crystal	space group	system	method	remark	defect formation energy at the valence band maximum (q = +1) [eV]	defect formation energy at the valence band maximum (q = -1) [eV]	defect formation energy E^f for a mid-gap Fermi level [eV]
indium gallium zinc oxide (ZnInGaO4)	R3m, #160	Cd(Ga) center, optimal growth conditions for doping, Cd at -1.54 eV and Ga at -3.76 eV on a chemical-potential scale where the pure elements are 0	r2SCAN with HSE06 band edges	not converged with the cell's size; not checked against measurements	2.78	3.00	1.48